Simulation summary

HSE06 gives the (010) surface of IrNi5 (Cm) (6.4 Å film) a calculated bandgap of 0.00 eV.
r2SCAN predicts that tetragonal Ru3Si2Ta (P4/mmm) has an average DOS within approximately ±0.4 eV of the Fermi level of 0.472 states/eV per atom.
HSE06 predicts that hexagonal PPdSr (P6_3/mmc) has a calculated bandgap of 0.00 eV.
r2SCAN gives the (001) surface of Tl2CdGeSe4 (I-42m) (6.7 Å film) a surface energy σ of 0.72 J/m2.
PET-OMAD-S (machine-learned potential) gives monoclinic Ru2V5 (C2/m) a wavenumber of the lowest-lying optical phonon at the Brillouin zone centre (negative if imaginary) of 138.9 cm^-1.
LDA gives the (100) surface of Rh3Ga (I4/mmm) (7.7 Å film) an average DOS within approximately ±0.2 eV of the Fermi level of 1.131 states/eV per atom.
r2SCAN+rVV10 gives monoclinic MoNbSe8Ti2 (Cm) a lattice parameter a of 26.39 Å, a lattice constant b of 3.420 Å and a lattice parameter c of 5.986 Å.
HSE12s predicts that a (100) slab of orthorhombic Cu2I3Rb (Pnma) (13.9-Å-thick slab) has an electron affinity (EA) of 1.89 eV.
PBEsol gives Cd at the Ca position (Cd_Ca) (16-fold site) in monoclinic Ca3PdZn8 (C2/m) (1-in-9 replacement) an average DOS within approximately ±0.4 eV of the Fermi level of 0.388 states/eV per atom.
MS1 gives a (110) slab of cubic AgAuMgY (F-43m) (9.7-Å-thick slab) a calculated bandgap of 0.00 eV.
B1WC predicts that Zr at the Gd position (Zr_Gd) in hexagonal Gd2O3 (1-in-12 replacement) has a calculated max. energy gap near EF of 4.605 eV and a calculated HOMO-LUMO gap of 0.000 eV. In the lab, undoped Gd2O3 (bixbyite, Ia-3) shows a band gap of 5.3 eV.
r2SCAN gives a (11-20) slab of hexagonal As2BaCa (P-6m2) (9.5-Å-thick slab) a surface energy σ of 0.81 J/m2.
MACE-MPA-0 (machine-learned potential) predicts that W at the Ti position (W_Ti) in tetragonal N5Ti4 (I4/m) (1-in-16 replacement) has a substitution energy of 2.26 eV.
r2SCAN gives Ca2NiC2 (P-3m1) a wavenumber of the lowest-lying optical phonon at the Brillouin zone centre (negative if imaginary) of 46.20 cm^-1.
HSE06 predicts that Co at the Ge position (Co_Ge) in hexagonal GeSb4Te7 (P-3m1) (1-in-4 replacement) (remark: doubtful: the moment doesn't fit the electron count, so bands are partly filled on this k-mesh) has a calculated max. energy gap near EF of 0.468 eV, a calculated HOMO-LUMO gap of 0.000 eV, a net spin magnetization integrated over the cell of 2.5 μB and a highest spin moment of any atom of 1.837 μB. When GeSb4Te7 (amorphous) is measured, the optical gap is 0.5 eV (film, optical transmission).
PBEsol gives a neutral vacancy on the C sublattice (V_C) (next to 4 Hf and 2 Zr) in triclinic C3Hf2Zr2 (P-1) (28-atom supercell, elemental reference states) an E_form of 1.88 eV.
PBEsol predicts that a neutral vacancy on the O sublattice (V_O) (site 2 of 4) in orthorhombic Cr4FeMgO8 (Imm2) (calculated in a cell of 28 atoms) has an average DOS within approximately ±0.4 eV of the Fermi level of 0.246 states/eV per atom, a spin polarisation of the electronic states near the Fermi level of -92.73 %, a net spin magnetization integrated over the cell of 8 μB and a highest spin moment of any atom of 3.271 μB.
optB86b-vdW gives a neutral Ta interstitial (Ta_i) in rhombohedral BSeTa (R-3m) (calculated in a cell of 24 atoms) an average DOS within approximately ±0.4 eV of the Fermi level of 0.419 states/eV per atom.
HSE06 gives Fe at the Pt position (Fe_Pt) in tetragonal In5PtZr (P4/mmm) (1-in-4 replacement) an average DOS within approximately ±0.4 eV of the Fermi level of 0.372 states/eV per atom, a spin polarisation of the electronic states near the Fermi level of -1.16 % and a highest spin moment of any atom of 2.727 μB.
PBEsol predicts that the (101) surface of Tl2WBr6 (I4/m) (11.7 Å film) has an average DOS within approximately ±0.2 eV of the Fermi level of 1.123 states/eV per atom.
PET-MAD-S 1.6+D3(BJ) (machine-learned potential) gives GaAl2In2BP6 (Cm) a speed of sound (shear waves, polycrystal) of 3.524 km s⁻¹ and a Debye temperature from elastic constants of 429.2 K.
r2SCAN gives Fe at the Ga position (Fe_Ga) (site 1 of 3) in orthorhombic As3Ga2In (Pmm2) (1-in-8 replacement) (remark: doubtful: the moment doesn't fit the electron count, so bands are partly filled on this k-mesh) a net spin magnetization integrated over the cell of 4.889 μB and a highest spin moment of any atom of 3.606 μB.
BEEF-vdW gives Co at the Pd position (Co_Pd) in monoclinic CaPdSi (P2_1/c) (1-in-8 replacement) an average DOS within approximately ±0.4 eV of the Fermi level of 0.395 states/eV per atom.
HSE06 predicts that trigonal Cs2O6PdTe (P-3m1) has a calculated direct gap Eg,dir of 4.133 eV.